{"compound": "SiO2/Si(001) (model 3)", "system": "Si atom (bonded to 1 P at 2.30 Å and 3 Si at 2.36 to 2.41 Å; bonded to the added P; 2.1 Å into the Si from the interface) at a Si dangling bond (backed by three Si, a centre of the Pb family) with P in place of the Si (charge 0; 0.8 Å into the Si from the interface) in a stack", "method": "PBEsol ΔSCF on HSE06 geometries", "remark": "atoms' shifts narrowly missed their lab check; one small model of the interface; the frozen core made Si's shifts 12% too large in test molecules", "silicon 2p core-electron binding energy relative to its average inside the Si with the defect absent [eV]": 0.28, "Si 2p ΔBE (initial-state part, ref. mean BE inside the Si without the defect) [eV]": 0.21, "Si 2p XPS shift, screening part (ref. average peak position inside defect-free silicon) [eV]": 0.07}